Computed values

Ti3AlC(001)/amorphous HfO2/Ti3AlC(001), Al atom (bonded to 1 F at 1.95 Å and 8 Ti at 2.72 to 3.19 Å; bonded to the added F; in the electrode's outer plane) at F on O's site (1.8 Å into the amorphous HfO2 from the electrode's outer plane) in a stack
functional: PBEsol ΔSCF on r2SCAN geometries
remark: atoms' shifts narrowly missed their lab check; one small model of the interface; the stack's own moments are left out; the frozen core made Al's shifts 12% off in test molecules
Al 2p core-level shift (CLS) referenced to the same atom in the defect-free cell: 0.11 eV
initial-state term of ΔEB(Al 2p) relative to the same atom in the defect-free model: 0.26 eV
contribution of final-state screening to the aluminum 2p XPS shift compared with the same atom without the defect: -0.15 eV

wurtzite AlN in P63mc, No. 186, Mn_Al defect, spin-polarized, total moment 4 μB at charge state 0 and 5 μB at charge state -1
functional: DD-r2SCAN
ΔQ (0/-1): 1.17 amu^½ Å
peak atomic displacement for the 0/-1 charge-state pair: 0.20 Å

amorphous multicomponent oxide with In, Ga and Zn cations in a mole ratio of 2:1:2, O atom (of a hydroxyl; neighbours Ga at 1.82 Å (which has 4 O), Zn at 1.99 Å (4 O); H at 1.000 Å; 1.0 Å from the defect) at interstitial H (charge -1; as a hydroxyl; nearest metals Ga at 2.3 Å, Zn at 2.4 Å, In at 2.9 Å, Zn at 3.1 Å and In at 3.3 Å)
functional: HSE06 ΔSCF on r2SCAN geometries
remark: a learned potential made the glass; the structure isn't a minimum in HSE06; metals trap two of the electrons, and in HSE06 such forms are almost never as stable as charge +1; includes a lasting rearrangement of the glass; without the cell's charged background, about 0.2 eV higher per unit of positive charge
core-electron binding energy shift ΔCEBE of O 1s from the O mean in the defect-free film: 1.23 eV

clean Ge(100)-p(2×2) with buckled dimers, band of the rock of CH3 bonded to C (mixed with the rock of CH3 bonded to N; C-C stretch of CH3 bonded to C; the highest in wavenumber of 3 such; 5 modes per cell) at the reacting site after the step Hf(NEtMe)4 → Hf(NEtMe)3* + NEtMe*, 1.3 nm² surface cell
functional: rev-vdW-DF2
remark: the product may have lower forms
intensity-weighted band centre (harmonic): 1037 cm^-1

α-quartz SiO2 in P3221, No. 154, P_Si–Sn_Si complex, total magnetic moment 1 μB for q = 0 and 0 μB for q = -1, metastable configuration at q = 0
functional: HISS
remark: one vibration describes it poorly; such values missed their lab check
Huang-Rhys parameter for charge state 0, from the relaxed geometry of charge state -1: 57
accepting-mode phonon energy ħΩ for charge state 0, along the 0/-1 configuration coordinate: 27 meV
Huang-Rhys parameter for charge state -1, from the relaxed geometry of charge state 0: 66
accepting-mode phonon energy ħΩ for charge state -1, along the 0/-1 configuration coordinate: 25 meV
photoluminescence linewidth at 0 K for recombination of a conduction-band electron with the defect in charge state 0: 0.54 eV
luminescence band width at 0 K for capture of a hole by the defect with charge -1: 0.53 eV

hafnon (HfSiO4), Cu_Hf defect, charge -2, spin 1/2, about C2v symmetry, nucleus: Hf with 8 O at 2.01 to 2.30 Å, 3.57 Å from the atom with the most spin, mean of 2 alike
functional: HSE06
net spin within the atom's Voronoi cell: 0.000 electrons

Ta substituting for Al at the Σ5 (310)[001] symmetric tilt grain boundary in θ-CuAl2, one solute atom per 0.91 nm²
functional: RPBE
remark: not checked against measurements
Δ(2γ_int) per solute atom in the Rice-Wang model, solute at its most stable site on either fracture surface (negative = embrittling): 0.29 eV

gaseous GaCp3, name: tris(cyclopentadienyl)gallium
functional: binary-encounter-Bethe (BEB) theory on Hartree-Fock orbitals with an ωB97M-V threshold
remark: this method missed its lab check
peak electron-impact TICS: 35.6 Å²